First-principles data

m-HfO2(-111) fluorinated to 18.3 F atoms/nm², one impact of a neutral 50 eV Ne atom, incident along the normal, aimed at a point 0.1 Å from the highest Hf atom, on a line that passes 0.54 Å from F 1.8 Å above the top and 0.10 Å from Hf at the top, slab at 0 K / r2SCAN molecular dynamics (remark: not checked against measurements; one trajectory, not a mean) / reflected Ne kinetic energy: 10.15 eV / E_out/E_in for reflected Ne: 20.3 % / kinetic energy of the F ejected from the front: 3.68 eV / exit angle of the F ejected from the front (from the normal): 49 degrees / angle between the outgoing direction of the reflected Ne and the surface normal: 58 deg / θ_scat of reflected Ne (measured from the incident direction): 122 deg